Computed values

* Fe2Ni2Pd2Pt in C2/m: r2SCAN meta-GGA computed band gap 0.00 eV